{"compound": "Ag2CuIn", "space_group": "Imm2", "method": "PET-OMat-S (machine-learned potential)", "remark": "doubtful", "lowest optical phonon frequency at Γ (imaginary shown as negative) [cm^-1]": 81.05}
{"compound": "NbNi2In", "space_group": "Fm-3m", "method": "r2SCAN", "lowest optical phonon frequency at Γ (imaginary shown as negative) [cm^-1]": 127.1}
{"compound": "BaNaAuF6", "space_group": "C2", "method": "SevenNet-0 (machine-learned potential)", "lowest optical phonon frequency at Γ (imaginary shown as negative) [cm^-1]": 47.47}
{"compound": "AlPt2In", "space_group": "Pmm2", "method": "BEEF-vdW", "lowest optical phonon frequency at Γ (imaginary shown as negative) [cm^-1]": 11.94}
{"compound": "InGaAl2Sb2As2", "space_group": "Cm", "system": "[010] axis strained uniaxially by +1.2%", "method": "PET-MAD-S 1.6 (machine-learned potential)", "lowest optical phonon frequency at Γ (imaginary shown as negative) [cm^-1]": 40.80}
{"compound": "MoPd4", "space_group": "R-3m", "system": "+1.5% isotropic strain within the (0001) plane", "method": "MEAM (force field)", "lowest optical phonon frequency at Γ (imaginary shown as negative) [cm^-1]": 62.17}
{"compound": "Mn2PtB2", "space_group": "Cmmm", "method": "HSE06", "lowest optical phonon frequency at Γ (imaginary shown as negative) [cm^-1]": 155.5}
{"compound": "LaCu4In", "space_group": "F-43m", "system": "+1% isotropic strain within the (001) plane", "method": "PBEsol", "lowest optical phonon frequency at Γ (imaginary shown as negative) [cm^-1]": 100.8}
{"compound": "BaSrHf2O6", "space_group": "Imm2", "method": "HSE06", "remark": "doubtful: two programs disagree under PBEsol", "lowest optical phonon frequency at Γ (imaginary shown as negative) [cm^-1]": 27.27}
{"compound": "CuIn", "space_group": "P63/mmc", "system": "[1-100] axis strained uniaxially by -1.5%", "method": "LDA", "lowest optical phonon frequency at Γ (imaginary shown as negative) [cm^-1]": 111.3}
{"compound": "Sc5Al2N7", "space_group": "R-3m", "system": "+0.5% isotropic strain within the (0001) plane", "method": "PBEsol", "lowest optical phonon frequency at Γ (imaginary shown as negative) [cm^-1]": 91.61, "isotropic average of the lattice thermal conductivity tensor at 300 K [W m-1 K-1]": 19.15, "κL perpendicular to c at 300 K [W m-1 K-1]": 19.39, "c-axis κ_lat at 300 K [W m-1 K-1]": 18.66, "direction-averaged lattice contribution to the thermal conductivity at 300 K with every element isotopically pure [W m-1 K-1]": 19.15}
{"compound": "KCdP", "space_group": "P63/mmc", "method": "GAM", "lowest optical phonon frequency at Γ (imaginary shown as negative) [cm^-1]": 42.31}
{"compound": "InAl3Sb2As2", "space_group": "Cm", "system": "-1.6% isotropic strain within the (010) plane", "method": "PET-MAD-S 1.6+D3(BJ) (machine-learned potential)", "lowest optical phonon frequency at Γ (imaginary shown as negative) [cm^-1]": 36.28}
{"compound": "L12 ZrAl3", "space_group": "Pm-3m", "system": "at 3 GPa", "method": "LDA", "lowest optical phonon frequency at Γ (imaginary shown as negative) [cm^-1]": 225.3}
{"compound": "Cs2AlCl5", "space_group": "I4mm", "method": "r2SCAN+D4", "lowest optical phonon frequency at Γ (imaginary shown as negative) [cm^-1]": 40.40, "mean clamped-ion dielectric constant": 2.425, "directionally averaged long-wavelength refractive index": 1.557, "birefringence (ne − no)": -0.022}
{"compound": "Pb3SnO", "space_group": "Pm-3m", "method": "PBEsol", "lowest optical phonon frequency at Γ (imaginary shown as negative) [cm^-1]": 34.59}
{"compound": "Sb2OSeS", "space_group": "P1", "method": "LDA", "lowest optical phonon frequency at Γ (imaginary shown as negative) [cm^-1]": 29.15}
{"compound": "Ta5Rh", "space_group": "P4/mmm", "method": "HSE06", "lowest optical phonon frequency at Γ (imaginary shown as negative) [cm^-1]": 74.64}
{"compound": "SrMgZn2", "space_group": "R-3m", "system": "using the SrMgCu2 cell parameters", "method": "r2SCAN", "lowest optical phonon frequency at Γ (imaginary shown as negative) [cm^-1]": 93.72, "300 K lattice-scattering resistivity in the basal plane [μΩ·cm]": 13.85, "e-ph resistivity at 300 K (I ∥ c) [μΩ·cm]": 36.09, "e-ph coupling constant": 0.452, "average distance an electron travels between collisions at 300 K [nm]": 7.579}
{"compound": "GeSe", "space_group": "I4/mmm", "system": "under 2 GPa pressure", "method": "rVV10", "lowest optical phonon frequency at Γ (imaginary shown as negative) [cm^-1]": -78.67}
{"compound": "Sc2TiRh3", "space_group": "Cmmm", "method": "MACE-MPA-0 (machine-learned potential)", "lowest optical phonon frequency at Γ (imaginary shown as negative) [cm^-1]": 95.63}
{"compound": "BaCaZnAu2", "space_group": "I-4m2", "method": "PET-OMAD-S (machine-learned potential)", "lowest optical phonon frequency at Γ (imaginary shown as negative) [cm^-1]": 36.24}
{"compound": "K2RuZnC6N6", "space_group": "Fm-3m", "method": "PBEsol", "lowest optical phonon frequency at Γ (imaginary shown as negative) [cm^-1]": -78.70}
{"compound": "LiSrP", "space_group": "P-6m2", "system": "(11-20) in-plane biaxial strain of +2.4%, no out-of-plane cell relaxation", "method": "AM05", "lowest optical phonon frequency at Γ (imaginary shown as negative) [cm^-1]": 107.8}